We ran r2SCAN on Pd2CuAl (space group P4/mmm, #123) and found that its DOS within ~0.2 eV of E_F is 0.188 states/eV per atom and its ⟨v_F⟩ is 7.003 10⁵ m/s.
We ran vdW-DF3-opt2 on Mo4HfSiN2 (space group P-6m2, #187) and found that its average volume per atom is 14 Å^3/atom.
When Sn2PbS3 (space group I4/mmm, #139) (in the Sn2HgS3 lattice) is calculated with r²SCAN+rVV10, the arithmetic mean of the Voigt and Reuss shear moduli is 32.74 GPa, the polycrystalline Young's modulus (Hill) is 86.89 GPa, the elastic stiffness coefficient c11 is 141.2 GPa, the elastic stiffness coefficient c12 is 111.3 GPa, the elastic stiffness coefficient c13 is 20.95 GPa and the elastic stiffness coefficient c33 is 172.0 GPa.
When GaAl3N2P2 (space group P3m1) (-0.75% biaxial strain in the (11-20) plane) is calculated with HSE12, the theoretical minimum direct energy gap is 0.328 eV.